Simulation summary

| Formula | Space group | lab value | Theory | Computed band gap [eV] |
|---|---|---|---|---|
| L12 Ni3Ge | - | - | r2SCAN | 0.00 |
| KBiTi2O6 | Pmm2 | K0.5Bi0.5TiO3 (alloy, P4mm): optical gap 3.01 eV (ceramic, direct, (αhν)^2 plot, UV-visible Tauc plot) | r2SCAN+U | 3.32 |